Computed values

LAK run on rhombohedral Pb₄AgAu₃ [R3m] finished: density of states within about 0.2 eV of the Fermi level = 0.460 states/eV per atom
DFT-PBEsol run on tetragonal ZnPt₆Sb [P4/mmm], (001) plane strained biaxially by +2.4% finished: density of states within about 0.2 eV of the Fermi level = 0.571 states/eV per atom, energy relative to the unstrained cell = 12.58 meV/atom, mean in-plane stress, positive in tension = 5.052 GPa
mTASK run on cubic molybdenum (Mo) [Pm3̄n] finished: density of states within about 0.2 eV of the Fermi level = 0.481 states/eV per atom
DFT (r2SCAN) run on monoclinic Ta₄HfC₃N [Cm], under uniaxial strain of +1% in the [100] direction, other dimensions fixed finished: density of states within about 0.2 eV of the Fermi level = 0.418 states/eV per atom, energy relative to the unstrained cell = 1.719 meV/atom, uniaxial stress, positive in tension = 4.511 GPa
optB86b-vdW+SOC run on tetragonal Fe₂NpSi₂ [I4/mmm] finished: density of states within about 0.2 eV of the Fermi level = 1.580 states/eV per atom, largest spin moment on one atom = 2.494 μB, largest orbital moment on one atom, in size = 2.875 μB
vdW-DF-cx run on trigonal Al₃As₂Se [P3̄m1] finished: density of states within about 0.2 eV of the Fermi level = 0.164 states/eV per atom
DFT-PBEsol run on orthorhombic Sn₆SiGe₃ [Imm2], external pressure of 1 GPa finished: density of states within about 0.2 eV of the Fermi level = 0.107 states/eV per atom
hybrid DFT (HSE06) run on Ir2Co3PtAl2 [Pmmm], -1% biaxial strain in the (001) plane finished: density of states within about 0.2 eV of the Fermi level = 0.252 states/eV per atom, spin polarisation near the Fermi level = -24.21 %, largest spin moment on one atom = 2.146 μB
DFT-PBEsol run on orthorhombic Cu₂LaCaSi₄ [Amm2] finished: density of states within about 0.2 eV of the Fermi level = 0.324 states/eV per atom
DFT (r2SCAN) run on monoclinic MoTi₃Si₄ [Pm], (001) plane strained biaxially by -3% finished: density of states within about 0.2 eV of the Fermi level = 0.529 states/eV per atom, energy relative to the unstrained cell = 27.34 meV/atom, mean in-plane stress, positive in tension = -9.768 GPa
DFT (r2SCAN) run on cubic Zn₆FePtBa₂ [Fm3̄m] (remark: doubtful) finished: density of states within about 0.2 eV of the Fermi level = 0.494 states/eV per atom
optB88-vdW run on cubic InPt₇ [Fm3̄m], at the lattice parameters of Hg₇In finished: density of states within about 0.2 eV of the Fermi level = 2.527 states/eV per atom
hybrid DFT (HSE06) run on orthorhombic TiNbSe₄ [Cmmm] finished: density of states within about 0.2 eV of the Fermi level = 0.392 states/eV per atom
DFT-PBEsol run on orthorhombic RuMn₃Ti₄ [Pmmm], under biaxial strain of -2.4% in the (001) plane, other dimensions fixed finished: density of states within about 0.2 eV of the Fermi level = 0.888 states/eV per atom, largest spin moment on one atom = 0.000 μB, mean in-plane stress, positive in tension = -11.43 GPa
DFT (r2SCAN) run on tetragonal In₃Ir₄Fe [P4/mmm], (001) plane strained biaxially by -2.4% finished: density of states within about 0.2 eV of the Fermi level = 0.380 states/eV per atom, spin polarisation near the Fermi level = -21.21 %, largest spin moment on one atom = 3.457 μB, orbital moment of the most magnetic element = 0.116 μB, energy relative to the unstrained cell = 11.19 meV/atom, mean in-plane stress, positive in tension = -4.796 GPa
DFT (r2SCAN) run on orthorhombic Ta₃CP [Cmcm] finished: density of states within about 0.2 eV of the Fermi level = 0.471 states/eV per atom
SOGGA11 run on monoclinic PtHf₂Si₂ [C2/m], at the lattice parameters of Hf₂NiSi₂ finished: density of states within about 0.2 eV of the Fermi level = 0.446 states/eV per atom
v2-sregTM run on Ni2SSe2 [R-3m] finished: density of states within about 0.2 eV of the Fermi level = 0.648 states/eV per atom
HSEsol run on monoclinic RhLiSi₂ [P2₁/m] finished: density of states within about 0.2 eV of the Fermi level = 0.190 states/eV per atom
rVV10 run on tetragonal Mo₆AlNb [P4/mmm], (001) plane strained biaxially by +4.5% finished: density of states within about 0.2 eV of the Fermi level = 1.086 states/eV per atom
r2SCAN+SOC run on HfTiNb2Si4 [Pmmm] finished: density of states within about 0.2 eV of the Fermi level = 0.494 states/eV per atom
DFT-PBEsol run on cubic SnNiPtMn [F4̄3m], external pressure of 4 GPa finished: density of states within about 0.2 eV of the Fermi level = 0.588 states/eV per atom, mean Fermi velocity = 5.014 10⁵ m/s, spin polarisation near the Fermi level = -26.44 %, largest spin moment on one atom = 3.616 μB
MS0 run on tetragonal nickel dioxide (NiO₂) [I4₁/amd] finished: density of states within about 0.2 eV of the Fermi level = 0.397 states/eV per atom
DFT (r2SCAN) run on tetragonal FeNaP [P4/nmm], external pressure of 1.5 GPa finished: density of states within about 0.2 eV of the Fermi level = 0.366 states/eV per atom